| Compound | Symmetry | System | Theory | Remark | Result |
|---|---|---|---|---|---|
| PbSi3C2Ge2 | P3m1 | - | PET-MAD-S 1.6 (machine-learned potential) | without LO-TO splitting | ω_max(Γ) 758 cm-1 |
| WTaSe4 | P-6m2 | - | optB88-vdW | - | formation energy per atom -0.68 eV atom⁻¹ |
| Cs3K3O2Br2 | Fmmm | - | SevenNet-0+D3(BJ) (machine-learned potential) | without LO-TO splitting | ω_max(Γ) 298 cm-1 |
| Ti2HfPb3O9 | Cmmm | at 2 GPa | DFT-PBEsol | - | effective mass of electrons 0.70 m_0 |
| wurtzite cadmium selenide | - | +3% uniaxial strain along [0001] | MACE-MPA-0 (machine-learned potential) | - | total energy per atom referenced to zero strain 4.540 meV atom⁻¹; uniaxial stress (tension positive) 1.621 GPa |
| Li2MnV3O8 | R3m | -1% uniaxial strain along [0001] | DFT-PBE | - | a-axis length 5.808 Å; lattice parameter c 14.66 Å; ρ_calc 4.066 g/cm^3; mean nearest-neighbour distance 1.944 Å; smallest first-neighbour distance of vanadium 1.895 Å; distance from vanadium to the furthest atom in its first coordination sphere 2.066 Å |
| GaInBSb3 | Imm2 | - | DFT-r2SCAN | doubtful | electronic DOS in a window of about ±0.2 eV centered on the Fermi energy 0.048 states/eV per atom |
| PbVNAs | P3m1 | - | DFT-PBE | - | electronic DOS in a window of about ±0.2 eV centered on the Fermi energy 0.508 states/eV per atom; average electron speed at the Fermi level 5.632 10⁵ m/s; degree of spin polarisation around EF 14.10 %; largest atomic spin magnetic moment 1.135 μB |